First-principles data

bare In0.5Ga0.5As(110), surface As atom (bonded to Ga, and to O and Ru of the adsorbate; 1.5 Å above the adsorbate-free surface's top heavy atom) beside intact adsorbed RuO4, coverage 0.69 per nm² / PBEsol ΔSCF on r²SCAN+rVV10 geometries (remark: its lab check passed, but had no case like this; the alloy is an ordered stand-in; its calibration, in a metal, may not carry over; a bond of the surface opens; less sure, as electrons probably drifted into a level that the hole pulls down) / As 3d5/2 BE (vs. E_vac of the adsorbate-free surface, one-point calibration to experiment): 46.71 eV
bare monoclinic ZrO2(-111), As atom (bonded to 3 H, and to Zr of the surface) of intact adsorbed AsH3, coverage 0.75 per nm² / PBEsol ΔSCF on r²SCAN+rVV10 geometries (remark: its lab check passed, but had no case like this; its calibration, in a metal, may not carry over) / As 3d5/2 BE (vs. E_vac of the adsorbate-free surface, one-point calibration to experiment): 48.30 eV
clean GaAs(110) surface, surface As atom (bonded to 2 Ga and As; 1.0 Å above the adsorbate-free surface's top heavy atom) beside reacted N2O (split into N2 (with no bond to the surface) and O (on Ga)), coverage = 0.74/nm2 / HSE06 ΔSCF on r²SCAN+rVV10 geometries (remark: its lab check passed, but had no case like this; its calibration, in a metal, may not carry over; other products may be lower) / As 3d5/2 BE (vs. E_vac of the adsorbate-free surface, one-point calibration to experiment): 45.76 eV